| Formula | Symmetry | Method | Result |
|---|---|---|---|
| F₆InLa | R3̄, #148 | SevenNet-l3i5 (machine-learned potential) | VRH shear modulus G 15.37 GPa; VRH Young's modulus 40.00 GPa; elastic stiffness constant C11 55.48 GPa; elastic stiffness constant C12 12.92 GPa; elastic stiffness constant C13 29.78 GPa; elastic stiffness constant C33 48.90 GPa |
| SSc₂Se₃Sn | Cm, #8 | DFT-PBEsol | VRH shear modulus G 24.47 GPa; VRH Young's modulus 63.01 GPa; highest phonon frequency at q = 0 for the cell used in the calculation 305.1 1/cm; enthalpy of mixing ΔH_mix from the C2/m end members Sc₂SnSe₄ and Sc₂SnS₄ -3.490 meV per atom; ν_VRH 0.288; v_L (polycrystal) 4.263 km/s |
| AgCuHgSiTe₄ | I4̄, #82 | PET-OMAD-S (machine-learned potential) | VRH shear modulus G 16.34 GPa; VRH Young's modulus 44.16 GPa; highest phonon frequency at q = 0 for the cell used in the calculation 337.0 1/cm; enthalpy of mixing ΔH_mix from the I4̄2m end members Cu₂HgSiTe₄ and Ag₂HgSiTe₄ -0.220 meV per atom; ν_VRH 0.351; v_L (polycrystal) 3.312 km/s |
| CaInMgZn₂ | I4̄m2, #119 | PET-MAD-S 1.6 (machine-learned potential) | VRH shear modulus G 23.26 GPa; VRH Young's modulus 60.54 GPa; elastic stiffness constant C11 66.25 GPa; elastic stiffness constant C12 42.58 GPa; elastic stiffness constant C13 39.27 GPa; elastic stiffness constant C33 84.29 GPa |
| Rb3TlCl4 | I4/mmm | PET-OMat-S (machine-learned potential) | VRH shear modulus G 7.70 GPa; VRH Young's modulus 19.75 GPa; elastic stiffness constant C11 33.19 GPa; elastic stiffness constant C12 6.06 GPa; elastic stiffness constant C13 6.15 GPa; elastic stiffness constant C33 33.46 GPa |
| AuO₂Sc | R3̄m, #166 | SevenNet-0 (machine-learned potential) | VRH shear modulus G 32.10 GPa; VRH Young's modulus 89.27 GPa; elastic stiffness constant C11 173.7 GPa; elastic stiffness constant C12 77.33 GPa; elastic stiffness constant C13 114.6 GPa; elastic stiffness constant C33 365.3 GPa |
| Ca5AsP7 | Cm | PET-OMAD-S+D3(BJ) (machine-learned potential) | VRH shear modulus G 42.67 GPa; VRH Young's modulus 103.5 GPa; highest phonon frequency at q = 0 for the cell used in the calculation 476.6 1/cm; enthalpy of mixing ΔH_mix from the C2/m end members Ca₅P₈ and Ca₅As₈ -2.512 meV per atom; ν_VRH 0.213; v_L (polycrystal) 6.260 km/s |
| CaNiSi₂ | R3m, #160 | SevenNet-0 (machine-learned potential) | VRH shear modulus G 26.56 GPa; VRH Young's modulus 70.97 GPa; elastic stiffness constant C11 126.2 GPa; elastic stiffness constant C12 70.62 GPa; elastic stiffness constant C13 48.81 GPa; elastic stiffness constant C33 84.27 GPa |
| RhSrZn | Imma, #74 | PET-OMat-S (machine-learned potential) | VRH shear modulus G 26.00 GPa; VRH Young's modulus 68.99 GPa; ν_VRH 0.326; v_L (polycrystal) 3.810 km/s; polycrystalline shear wave velocity 1.934 km/s; elastic Debye temperature θ_D 236.3 K |
| Cd₂Ga₃InO₈ | R3̄m, #166 | PET-OMAD-S (machine-learned potential) | VRH shear modulus G 56.84 GPa; VRH Young's modulus 152.3 GPa; elastic stiffness constant C11 237.5 GPa; elastic stiffness constant C12 108.1 GPa; elastic stiffness constant C13 110.3 GPa; elastic stiffness constant C33 300.1 GPa |
| BiCaNa | F4̄3m, #216 | PET-OMat-S+D3(BJ) (machine-learned potential) | VRH shear modulus G 14.22 GPa; VRH Young's modulus 35.91 GPa; elastic stiffness constant C11 43.75 GPa; elastic stiffness constant C12 15.98 GPa; elastic stiffness constant C44 14.44 GPa; ν_VRH 0.263 |
| Ta3WO6 | R3 | PET-MAD-S 1.6 (machine-learned potential) | VRH shear modulus G 98.53 GPa; VRH Young's modulus 259.2 GPa; elastic stiffness constant C11 322.8 GPa; elastic stiffness constant C12 171.9 GPa; elastic stiffness constant C13 168.7 GPa; elastic stiffness constant C33 471.2 GPa |
| HfNbRuN3 | P312 | PET-OMat-S (machine-learned potential) | VRH shear modulus G 81.73 GPa; VRH Young's modulus 222.4 GPa; elastic stiffness constant C11 339.9 GPa; elastic stiffness constant C12 194.4 GPa; elastic stiffness constant C13 215.3 GPa; elastic stiffness constant C33 509.8 GPa |
| Ge₇Pb₃Si₄ | R3m, #160 | PET-MAD-S 1.6 (machine-learned potential) | VRH shear modulus G 29.62 GPa; VRH Young's modulus 75.88 GPa; elastic stiffness constant C11 98.44 GPa; elastic stiffness constant C12 35.59 GPa; elastic stiffness constant C13 34.93 GPa; elastic stiffness constant C33 112.8 GPa |
| BaBiO₆V | P312, #149 | DFT-PBEsol | VRH shear modulus G 25.57 GPa; VRH Young's modulus 69.60 GPa; elastic stiffness constant C11 168.6 GPa; elastic stiffness constant C12 112.3 GPa; elastic stiffness constant C13 46.08 GPa |
| ClLi₂O₆Sc | R3̄, #148 | DFT-PBEsol | VRH shear modulus G 96.99 GPa; VRH Young's modulus 236.5 GPa; elastic stiffness constant C11 257.6 GPa; elastic stiffness constant C12 59.17 GPa; elastic stiffness constant C13 89.88 GPa |
| Ti₃W₅ | Pm, #6 | EAM (force field) | VRH shear modulus G 91.46 GPa; VRH Young's modulus 239.0 GPa; ν_VRH 0.307; v_L (polycrystal) 5.039 km/s; polycrystalline shear wave velocity 2.660 km/s; elastic Debye temperature θ_D 343.9 K |
| Nb₃Rh | Fm3̄m, #225 | PET-OMAD-S (machine-learned potential) | VRH shear modulus G 72.14 GPa; VRH Young's modulus 192.3 GPa; total energy with respect to the Pm3̄n structure 58.45 meV per atom; ν_VRH 0.333; v_L (polycrystal) 5.464 km/s; polycrystalline shear wave velocity 2.733 km/s |
| F₂O₆P₂Se | P3̄, #147 | SevenNet-l3i5+D3(BJ) (machine-learned potential) | VRH shear modulus G 22.85 GPa; VRH Young's modulus 55.19 GPa; elastic stiffness constant C11 83.75 GPa; elastic stiffness constant C12 14.38 GPa; elastic stiffness constant C13 16.21 GPa; elastic stiffness constant C33 38.92 GPa |
| Ir₂RuW | I4/mmm, #139 | MACE-MPA-0 (machine-learned potential) | VRH shear modulus G 236.7 GPa; VRH Young's modulus 588.1 GPa; elastic stiffness constant C11 628.5 GPa; elastic stiffness constant C12 264.6 GPa; elastic stiffness constant C13 254.4 GPa; elastic stiffness constant C33 617.5 GPa |
| AgCu₃K₄ | Pmm2, #25 | PET-OMAD-S (machine-learned potential) | VRH shear modulus G 6.15 GPa; VRH Young's modulus 16.10 GPa; highest phonon frequency at q = 0 for the cell used in the calculation 251.7 1/cm; ν_VRH 0.309; v_L (polycrystal) 2.731 km/s; polycrystalline shear wave velocity 1.435 km/s |
| Mg₄NbO₅ | I4/m, #87 | PET-OMat-S (machine-learned potential) | VRH shear modulus G 82.40 GPa; VRH Young's modulus 207.1 GPa; elastic stiffness constant C11 266.2 GPa; elastic stiffness constant C12 100.2 GPa; elastic stiffness constant C13 72.00 GPa; elastic stiffness constant C33 259.6 GPa |
| GaIn₄P₃Sb₂ | R3m, #160 | PET-OMAD-S (machine-learned potential) | VRH shear modulus G 22.38 GPa; VRH Young's modulus 58.85 GPa; elastic stiffness constant C11 82.16 GPa; elastic stiffness constant C12 37.27 GPa; elastic stiffness constant C13 33.34 GPa; elastic stiffness constant C33 105.8 GPa |
| BaLiSb | P6̄m2, #187 | PET-MAD-S 1.6 (machine-learned potential) | VRH shear modulus G 21.52 GPa; VRH Young's modulus 52.10 GPa; elastic stiffness constant C11 67.37 GPa; elastic stiffness constant C12 16.44 GPa; elastic stiffness constant C13 10.75 GPa; elastic stiffness constant C33 60.46 GPa |
| Br₆GeRbSc | P312, #149 | DFT-PBEsol | VRH shear modulus G 4.93 GPa; VRH Young's modulus 13.17 GPa; elastic stiffness constant C11 27.25 GPa; elastic stiffness constant C12 15.49 GPa; elastic stiffness constant C13 9.68 GPa |
| AlAs₃In₃Sb | R3m, #160 | vdW-DF2 | VRH shear modulus G 20.30 GPa; VRH Young's modulus 51.52 GPa; elastic stiffness constant C11 65.84 GPa; elastic stiffness constant C12 24.63 GPa; elastic stiffness constant C13 19.77 GPa; elastic stiffness constant C33 74.90 GPa |
| O₆Sc₂SiZn | R3, #146 | LDA+U | VRH shear modulus G 75.69 GPa; VRH Young's modulus 198.9 GPa; elastic stiffness constant C11 352.2 GPa; elastic stiffness constant C12 188.0 GPa; elastic stiffness constant C13 96.78 GPa |
| barium molybdate | I4₁/amd, #141 | PET-OMAD-S (machine-learned potential) | VRH shear modulus G 12.92 GPa; VRH Young's modulus 35.89 GPa; total energy with respect to the I41/a structure 22.66 meV per atom; ν_VRH 0.389; v_L (polycrystal) 4.044 km/s; polycrystalline shear wave velocity 1.722 km/s |
| Sr2NiAuP2 | P-6m2 | PET-OMat-S (machine-learned potential) | VRH shear modulus G 34.63 GPa; VRH Young's modulus 89.13 GPa; elastic stiffness constant C11 136.2 GPa; elastic stiffness constant C12 59.03 GPa; elastic stiffness constant C13 44.20 GPa; elastic stiffness constant C33 83.88 GPa |
| AuIr₄Lu | F4̄3m, #216 | MACE-MPA-0 (machine-learned potential) | VRH shear modulus G 57.73 GPa; VRH Young's modulus 158.5 GPa; elastic stiffness constant C11 264.4 GPa; elastic stiffness constant C12 179.1 GPa; elastic stiffness constant C44 70.68 GPa; ν_VRH 0.373 |
| LuYRu2Si2 | P4mm | PET-OMat-S (machine-learned potential) | VRH shear modulus G 54.81 GPa; VRH Young's modulus 139.3 GPa; elastic stiffness constant C11 201.8 GPa; elastic stiffness constant C12 76.62 GPa; elastic stiffness constant C13 62.93 GPa; elastic stiffness constant C33 130.0 GPa |
| PbSeSr₄Te₄ | Cm, #8 | MACE-MPA-0 (machine-learned potential) | VRH shear modulus G 22.11 GPa; VRH Young's modulus 55.03 GPa; highest phonon frequency at q = 0 for the cell used in the calculation 125.6 1/cm; enthalpy of mixing ΔH_mix from the I4/m end members Sr₄PbSe₅ and Sr₄PbTe₅ 7.890 meV per atom; ν_VRH 0.244; v_L (polycrystal) 3.520 km/s |